Calculated properties

O4WZn (space group #88) / HSE06+BSE / E_b (lowest direct exciton) 0.533 eV / index of refraction n at a wavelength of 589 nm accounting for electron-hole attraction 2.258; vs observed: O4WZn (P2/c): refractive index = 2.2
HRbS (space group #160), fixed CsHS cell / HSE06+BSE / E_b (lowest direct exciton) 0.901 eV / first bright exciton energy E_X 2.981 eV / index of refraction n at a wavelength of 589 nm accounting for electron-hole attraction 1.907
AgSnGaF6 (space group P312) / HSE06+BSE / E_b (lowest direct exciton) 1.700 eV / index of refraction n at a wavelength of 589 nm accounting for electron-hole attraction 1.795
ordered LiI0.5Br0.5 (space group #122) / HSE06+BSE / E_b (lowest direct exciton) 0.578 eV / first bright exciton energy E_X 4.873 eV / index of refraction n at a wavelength of 589 nm accounting for electron-hole attraction 1.919
B1 CaO, (111) in-plane biaxial strain of -1.6% / HSE06+BSE / E_b (lowest direct exciton) 0.477 eV / first bright exciton energy E_X 5.096 eV / index of refraction n at a wavelength of 589 nm accounting for electron-hole attraction 2.045; vs observed: unstrained CaO (Fm-3m): refractive index = 1.83 (at 589.3 nm, 293 K)
K2NaNbO4 (space group #82) / HSE06+BSE / E_b (lowest direct exciton) 1.413 eV / first bright exciton energy E_X 4.363 eV / index of refraction n at a wavelength of 589 nm accounting for electron-hole attraction 1.738
wurtzite BeO (space group #186), (10-10) in-plane biaxial strain of -2% / HSE06+BSE / E_b (lowest direct exciton) 0.676 eV / first bright exciton energy E_X 9.208 eV / index of refraction n at a wavelength of 589 nm accounting for electron-hole attraction 1.785; vs observed: unstrained BeO (P63mc): refractive index = 1.724 (at 589 nm); unstrained BeO (wurtzite, P63mc): exciton binding energy = 175 meV, or 0.175 eV
Rb2AuH5 (space group I4mm), +3.6% biaxial strain in the (001) plane / G0W0+BSE / E_b (lowest direct exciton) 1.493 eV / first bright exciton energy E_X 3.059 eV
C3Mg2 (space group #12), +2.4% uniaxial strain parallel to [001] / HSE06+BSE / E_b (lowest direct exciton) 0.272 eV / first bright exciton energy E_X 2.500 eV
AuClCsI (space group #8) / G0W0+BSE / E_b (lowest direct exciton) 2.455 eV / first bright exciton energy E_X 5.572 eV / index of refraction n at a wavelength of 589 nm accounting for electron-hole attraction 1.629
AlBiF6 (space group #148), pressure: 4 GPa / HSE06+BSE / E_b (lowest direct exciton) 1.222 eV / first bright exciton energy E_X 5.843 eV / index of refraction n at a wavelength of 589 nm accounting for electron-hole attraction 1.707
ordered Sr0.5Ca0.5Br2 (space group #65) / G0W0+BSE / E_b (lowest direct exciton) 0.777 eV / index of refraction n at a wavelength of 589 nm accounting for electron-hole attraction 1.767
LT-Mo2O8Zr, (001) in-plane biaxial strain of +1.6% / HSE06+BSE / E_b (lowest direct exciton) 1.371 eV / first bright exciton energy E_X 4.084 eV / index of refraction n at a wavelength of 589 nm accounting for electron-hole attraction 2.048
fergusonite YNbO4 (space group C2/c) / HSE06+BSE / E_b (lowest direct exciton) 0.880 eV / first bright exciton energy E_X 4.849 eV / index of refraction n at a wavelength of 589 nm accounting for electron-hole attraction 2.214
Na3TaSSe3 (space group R3m) / HSE06+BSE / E_b (lowest direct exciton) 2.349 eV / first bright exciton energy E_X 1.855 eV
O2Y (space group #12) / HSE06+BSE / E_b (lowest direct exciton) 2.095 eV / first bright exciton energy E_X 3.892 eV / index of refraction n at a wavelength of 589 nm accounting for electron-hole attraction 2.070
TlGaF4 (space group P4/mmm), on the lattice of CsGaF4 / HSE06+BSE / E_b (lowest direct exciton) 1.069 eV / first bright exciton energy E_X 4.920 eV / index of refraction n at a wavelength of 589 nm accounting for electron-hole attraction 1.812
ScHfNbO6 (space group P-31c) / HSE06+BSE / E_b (lowest direct exciton) 0.844 eV / first bright exciton energy E_X 4.030 eV / index of refraction n at a wavelength of 589 nm accounting for electron-hole attraction 2.281
scheelite-type CaMoO4, +1% uniaxial strain parallel to [001] / HSE06+BSE / E_b (lowest direct exciton) 1.390 eV / first bright exciton energy E_X 3.836 eV / index of refraction n at a wavelength of 589 nm accounting for electron-hole attraction 2.102; vs observed: unstrained CaMoO4 (powellite, tetragonal, I41/a): refractive index = 1.974 (at 589 nm)
CdMg2O8Ti2Zn (space group #44) / HSE06+BSE / E_b (lowest direct exciton) 0.621 eV / first bright exciton energy E_X 3.453 eV / index of refraction n at a wavelength of 589 nm accounting for electron-hole attraction 2.184
wurtzite BeS (space group P63mc), at 8 GPa / HSE06+BSE / E_b (lowest direct exciton) 0.412 eV / index of refraction n at a wavelength of 589 nm accounting for electron-hole attraction 2.509
LuO4Ta (space group #36) / HSE06+BSE (remark: doubtful) / E_b (lowest direct exciton) 0.613 eV / first bright exciton energy E_X 4.949 eV / index of refraction n at a wavelength of 589 nm accounting for electron-hole attraction 2.196
FGaO (space group #160), pressure: 6 GPa / HSE06+BSE / E_b (lowest direct exciton) 0.581 eV / first bright exciton energy E_X 5.066 eV / index of refraction n at a wavelength of 589 nm accounting for electron-hole attraction 1.785
soda niter (NNaO3) / HSE06+BSE / E_b (lowest direct exciton) 5.065 eV
ramsdellite O2Ti, fixed ZrO2 cell / HSE06+BSE / E_b (lowest direct exciton) 0.529 eV / first bright exciton energy E_X 3.998 eV / index of refraction n at a wavelength of 589 nm accounting for electron-hole attraction 2.588; vs observed: unstrained O2Ti (phase not stated): refractive index = 2.58; unstrained O2Ti (rutile, P42/mnm): exciton binding energy = 4 meV (1.6 K, approximate, 1s exciton peak below main edge, wavelength-modulated optical absorption)
Ag2CdCl6Pb (space group #146) / HSE06+BSE / E_b (lowest direct exciton) 0.767 eV / index of refraction n at a wavelength of 589 nm accounting for electron-hole attraction 2.152
BiO4P (space group #63), pressure: 8 GPa / HSE06+BSE / E_b (lowest direct exciton) 0.469 eV / first bright exciton energy E_X 5.032 eV / index of refraction n at a wavelength of 589 nm accounting for electron-hole attraction 2.166
Cl6HfLi2 (space group #162), fixed Li2HfBr6 cell / HSE06+BSE / E_b (lowest direct exciton) 2.375 eV / first bright exciton energy E_X 3.569 eV / index of refraction n at a wavelength of 589 nm accounting for electron-hole attraction 1.810
Cl2Pb (space group #11), (100) in-plane biaxial strain of +1.5% / HSE06+BSE / E_b (lowest direct exciton) 0.602 eV / index of refraction n at a wavelength of 589 nm accounting for electron-hole attraction 2.366; vs observed: unstrained Cl2Pb (cotunnite, Pnma): refractive index = 2.199 (at 589 nm)
TlPF6 (space group R-3m), +0.8% biaxial strain in the (0001) plane / HSE06+BSE / E_b (lowest direct exciton) 1.510 eV / first bright exciton energy E_X 6.103 eV / index of refraction n at a wavelength of 589 nm accounting for electron-hole attraction 1.647
HgCN2 (space group P21/c), +3% biaxial strain in the (010) plane / HSE06+BSE / E_b (lowest direct exciton) 0.629 eV / index of refraction n at a wavelength of 589 nm accounting for electron-hole attraction 2.229
AuCsH3 (space group #139) / HSE06+BSE / E_b (lowest direct exciton) 0.606 eV / first bright exciton energy E_X 3.108 eV / index of refraction n at a wavelength of 589 nm accounting for electron-hole attraction 2.471